First-principles data

a-HfO₂ slab with 6.7 surface OH per nm², full inhibitor layer of (dimethylamino)dimethyl(octyl)silane (bound by SiMe2(nOct)(NMe2) + H* → SiC10H23* + C2H7N), in-plane cell area 1.19 nm², areal density of 2.5 molecules/nm²
functional: HSE06-D3(BJ)//r2SCAN+rVV10
remark: r2SCAN+rVV10 missed its lab check on layers' densities and losses; one patch of a glass that a learned potential made; sensitive to the site; this layer may not form
average reaction energy per molecule: -1.36 eV

clean TiN(100), reaction [C5H7O2]* + Mo(cht)(CO)3 → [C5H7O2]Mo(cht)(CO)2* + CO (Mo(cht)(CO)3 = tricarbonyl(cycloheptatriene)molybdenum) at a full inhibitor layer of acetylacetone (enol) (bound by Hacac → C5H7O2* + ½ H2; 3.4 per nm²), slab cell with a surface area of 1.78 nm²
functional: r2SCAN+rVV10
remark: not checked against measurements; from a constrained structure, not a true saddle; its electronic state is in doubt
activation barrier from the adsorbed state: 5.23 eV